First-principles data

Within r²SCAN, Sc4As3S (Cmmm, No. 65) ((001) in-plane biaxial strain of +2%, no out-of-plane cell relaxation) is found to have a ⟨d_NN⟩ of 2.733 angstrom, a smallest first-neighbour distance of scandium of 2.728 angstrom and a longest Sc–X distance (X = first-shell neighbor) of 2.767 angstrom.
3R-tungsten disulfide (shear strain of +4.5% between the [11-20] and [0001] directions) was studied in HSE06+D3, where its ⟨d_NN⟩ equals 2.390 angstrom, its smallest first-neighbour distance of tungsten equals 2.389 angstrom and its longest W–X distance (X = first-shell neighbor) equals 2.392 angstrom.
SrAsH (P21/m, No. 11) ((010) in-plane biaxial strain of +1.6%, no out-of-plane cell relaxation) was studied in HSE, where its ⟨d_NN⟩ equals 1.951 angstrom, its smallest first-neighbour distance of strontium equals 2.763 angstrom and its longest Sr–X distance (X = first-shell neighbor) equals 2.783 angstrom.
Within r²SCAN, TaB3 (C2/m) (on the lattice of VB3) is found to have a ⟨d_NN⟩ of 1.842 angstrom and a mean distance d_avg of the 12 nearest atoms from the Ta site of 2.284 angstrom.